First-principles data

m-O₂Zr, O interstitial (Oᵢ), C1 geometry, q = +2
functional: r²SCAN
average O–O bond length over 2 bonds to the defect O: 1.474 Å
net μ_spin: 0 μ_B

m-HfO₂, Zr–O defect pair (Zr(Hf)–Oᵢ), C1 geometry, q = +2
functional: HSE06 at r²SCAN's lattice
average O–O bond length over 2 bonds to the defect O: 1.434 Å

InGaZnO4 [P2/m], Al on Ga's site next to interstitial O, Ga and Zn ordered in rows, charge +2, C1 symmetry
functional: r²SCAN
average O–O bond length over 2 bonds to the defect O: 1.460 Å
average Al–O bond length over 3 bonds to the defect Al: 1.789 Å
net μ_spin: 0 μ_B